Simulation summary

Crystal & Symmetry & Case & measured & Method & Result \\
\hline
ordered SnSe0.5S1.5 & P-3m1 & nanosheet, N = 2 layers & - & PBE+D3(BJ) & calculated smallest direct gap 1.222 eV \\
4H-stannic sulfide & - & nanosheet, 1 layer thick & SnS2 (P-3m1): ionisation energy = 6.44 eV (single crystal, 300 K, slight surface contamination, possible band bending, XPS) & HSE06@PBE & ionization potential 7.32 eV \\
silicon(IV) oxide (SiO2) & C2 & V_O× defect (site 5 of 5), simulation box of 36 atoms & undoped SiO2 (phase not stated): band gap = 9.0 eV (indirect) & DFT-PBE & calculated widest gap near the Fermi level 4.600 eV; calculated gap between filled and empty levels 4.600 eV \\
rock salt zinc monoxide(001) & Fm-3m & 8.5 Å thin film & ZnO (P63mc): electron affinity = 4.35 eV (approximate) & PBEsol+D3(BJ) & electron affinity 3.77 eV \\